DFT results

| Formula | System | Method | Remark | Result |
|---|---|---|---|---|
| F/Si(100)-(2×1) with F-Si-Si-F dimers | etch step (*Si)2(*SiF)Si• + NF3(g) → (*Si)2(*SiF)SiF + NF2(g) (the dangling bond taking F from NF3), 1.18 nm² slab model | HSE06-D3(BJ)//r²SCAN+rVV10 with a ωB97M-V cluster correction | not checked against measurements | adsorption energy before reaction (negative if bound) -0.13 eV; reaction energy (from the separated reactants to the separated products) -3.22 eV; reaction energy (from the separated reactants to the adsorbed products, before desorption) -3.32 eV; desorption energy of the gaseous product 0.11 eV |
| a-SiO2 slab with a surface OH concentration of 4.1 per nm² | reaction O-H* + WF6 → O-WF5* + HF (first ligand exchange), lateral cell size 1.45 nm² | rev-vdW-DF2//r²SCAN+rVV10 | not checked against measurements; one patch of a glass that a learned potential made | adsorption energy before reaction (negative if bound) -0.47 eV; reaction energy (from the separated reactants to the separated products) 0.19 eV; reaction energy (from the separated reactants to the separated products, at the best site found) -0.19 eV; reaction energy (from the separated reactants to the adsorbed products, before desorption) -0.28 eV; desorption energy of the gaseous product 0.47 eV |